{"formula": "(11-20)-oriented ordered Ba0.5Sr0.5F surface", "sg": "R-3m", "case": "film thickness 11.0 Å", "xc": "r2SCAN", "mean nearest-neighbor separation [Å]": 2.459, "height difference between the highest and lowest nuclei in the film [Å]": 8.902, "shortest interatomic distance [Å]": 2.358}
{"formula": "(100)-oriented FeRh3Sc4 surface", "sg": "I4/mmm", "case": "film thickness 11.2 Å", "xc": "PBEsol", "mean nearest-neighbor separation [Å]": 2.672, "height difference between the highest and lowest nuclei in the film [Å]": 9.064, "shortest interatomic distance [Å]": 2.591}
{"formula": "(010)-oriented Fe2MnNi3 surface", "sg": "Amm2", "case": "film thickness 5.2 Å", "xc": "PBEsol", "mean nearest-neighbor separation [Å]": 2.425, "height difference between the highest and lowest nuclei in the film [Å]": 3.812, "shortest interatomic distance [Å]": 2.366}
{"formula": "(010)-oriented Rb2Se4Sn2Sr surface", "sg": "C2/m", "case": "film thickness 4.2 Å", "xc": "HSE06", "mean nearest-neighbor separation [Å]": 2.778, "height difference between the highest and lowest nuclei in the film [Å]": 3.670, "shortest interatomic distance [Å]": 2.553}
{"formula": "(010)-oriented η-AuSn4 surface", "sg": "Ccce", "case": "film thickness 11.8 Å", "xc": "r2SCAN", "mean nearest-neighbor separation [Å]": 2.846, "height difference between the highest and lowest nuclei in the film [Å]": 8.857, "shortest interatomic distance [Å]": 2.798}
{"formula": "(100)-oriented CaCoRuSi2 surface", "sg": "I-4m2", "case": "film thickness 10.0 Å", "xc": "r2SCAN", "mean nearest-neighbor separation [Å]": 2.440, "height difference between the highest and lowest nuclei in the film [Å]": 8.196, "shortest interatomic distance [Å]": 2.240}
{"formula": "(010)-oriented MoV3 surface", "sg": "Cmcm", "case": "film thickness 16.8 Å", "xc": "r2SCAN", "mean nearest-neighbor separation [Å]": 2.523, "height difference between the highest and lowest nuclei in the film [Å]": 14.81, "shortest interatomic distance [Å]": 2.453}
{"formula": "(100)-oriented rutile-type O2Si surface", "case": "film thickness 8.4 Å", "xc": "HSE06", "mean nearest-neighbor separation [Å]": 1.723, "height difference between the highest and lowest nuclei in the film [Å]": 8.044, "shortest interatomic distance [Å]": 1.678}
{"formula": "Ba2ThS6", "sg": "P42/nmc", "case": "(100) surface, 8.2 Å film", "xc": "HSE06", "mean nearest-neighbor separation [Å]": 2.544, "height difference between the highest and lowest nuclei in the film [Å]": 7.421, "shortest interatomic distance [Å]": 2.072}
{"formula": "(010)-oriented Ca5S6Sr surface", "sg": "C2/m", "case": "film thickness 18.1 Å", "xc": "HSE06", "mean nearest-neighbor separation [Å]": 2.799, "height difference between the highest and lowest nuclei in the film [Å]": 16.35, "shortest interatomic distance [Å]": 2.735}
{"formula": "Rb4OBr2", "sg": "I4/mmm", "case": "(100) surface, 10.8 Å film", "xc": "HSE06", "mean nearest-neighbor separation [Å]": 2.926, "height difference between the highest and lowest nuclei in the film [Å]": 8.577, "shortest interatomic distance [Å]": 2.624}
{"formula": "Rh4CoNi4", "sg": "I4/mmm", "case": "(110) surface, 10.8 Å film", "xc": "PBEsol", "mean nearest-neighbor separation [Å]": 2.464, "height difference between the highest and lowest nuclei in the film [Å]": 8.958, "shortest interatomic distance [Å]": 2.416}
{"formula": "(100)-oriented BIn2Sb3 surface", "sg": "I-4m2", "case": "film thickness 8.5 Å", "xc": "r2SCAN", "mean nearest-neighbor separation [Å]": 2.566, "height difference between the highest and lowest nuclei in the film [Å]": 6.902, "shortest interatomic distance [Å]": 2.256}
{"formula": "(001)-oriented AlCu5Ni6 surface", "sg": "Immm", "case": "film thickness 5.3 Å", "xc": "r2SCAN", "mean nearest-neighbor separation [Å]": 2.431, "height difference between the highest and lowest nuclei in the film [Å]": 3.644, "shortest interatomic distance [Å]": 2.394}
{"formula": "(100)-oriented InN6Sc2Y3 surface", "sg": "C2/m", "case": "film thickness 10.0 Å", "xc": "r2SCAN", "mean nearest-neighbor separation [Å]": 2.161, "height difference between the highest and lowest nuclei in the film [Å]": 8.370, "shortest interatomic distance [Å]": 2.067}
{"formula": "(010)-oriented AlIn4P4Sb surface", "sg": "Imm2", "case": "film thickness 8.4 Å", "xc": "HSE06", "mean nearest-neighbor separation [Å]": 2.507, "height difference between the highest and lowest nuclei in the film [Å]": 7.250, "shortest interatomic distance [Å]": 2.335}